* hydroxylated α-cristobalite SiO2(101) with 4.9 single silanols per nm², reaction O-MoCl4* + HCOOH → O-MoCl3(O2CH)* + HCl (co-reactant's ligand exchange; following O-H* + MoCl5 → O-MoCl4* + HCl; the grafted Mo is bonded to one O of the surface), periodic surface cell, 1.63 nm²: RPBE//r2SCAN+rVV10 (remark: not checked against measurements) E_ads of the unreacted molecule (negative = bound) -0.13 eV, ΔE_rxn from the separated reactants to the separated products 0.19 eV, energy of the adsorbed products relative to the separated reactants, before desorption 0.68 eV
* gaseous Al2C12H38N4, the dimer of Al(tmeda)H3, from the crystal with space group P21/c, 4 formula units per primitive cell: rev-vdW-DF2 total dipole moment μ_tot 5.80 D, lowest vibrational frequency in the harmonic approximation 15 cm⁻¹
* splitting of chemisorbed SiH2F2 into adsorbed SiH2F and a fluorine adatom on Si-terminated CoSi2(111): RPBE//rev-vdW-DF2 activation energy (Ea) relative to the adsorbed reactant state 1.11 eV, energy of the activated complex relative to the reactant in the gas phase 1.20 eV
* low-density a-InGaZnO4 model with ρ = 4.75 g·cm⁻³, O atom (bonded to 2 Ga and 1 Zn; 3.58 Å from the defect) at an O vacancy holding two H (charge 0; as two H on metals; the missing O was bonded to 2 In, 1 Ga and 1 Zn; nearest metals In at 2.0 Å, Ga at 2.3 Å, In at 2.5 Å, Zn at 2.5 Å and Zn at 3.4 Å): DFT (r2SCAN) (remark: such values missed their lab check; a learned potential made the glass) ¹⁷O quadrupole coupling constant (C_Q) 5.34 MHz, quadrupole asymmetry parameter η 0.75
* SiI2CH3 adsorbed on Si-terminated PtSi(011) (axes b < a < c): r2SCAN+rVV10//rev-vdW-DF2 (remark: the same calculation in rev-vdW-DF2 missed its lab check) formation energy w.r.t. CH4(g) + SiH4(g) + HI(g) + H2(g) -2.85 eV
* Ga2Se3 monolayer in the α-In2Se3 structural family, relaxed from a polar start, fourfold metal below and sixfold above: DFT-PBEsol (remark: not checked against measurements) computed band gap 1.01 eV
* amorphous Ga-Zn-O with Ga:Zn = 5:1, O atom (bonded to 1 Ga and 2 Zn; 3.29 Å from the defect) at an O vacancy holding one H (charge +1; as H on metal; the missing O was bonded to 2 Ga and 1 Zn; nearest metals Ga at 1.9 Å, Ga at 2.0 Å, Ga at 3.2 Å, Ga at 3.3 Å and Zn at 3.5 Å): LAK on r2SCAN geometries (remark: such values missed their lab check; a learned potential made the glass; the sign means little, as η is near 1) ¹⁷O quadrupole coupling constant (C_Q) -5.05 MHz
* amorphous In-Zn-O with In:Zn = 5:1, O atom (bonded to 4 In; 3.04 Å from the defect) at an O vacancy (charge +2; the missing O was bonded to 4 In; nearest metals In at 2.1 Å, In at 2.2 Å, In at 2.4 Å, In at 2.8 Å and In at 3.6 Å): LAK on r2SCAN geometries (remark: such values missed their lab check; a learned potential made the glass) ¹⁷O quadrupole coupling constant (C_Q) -2.02 MHz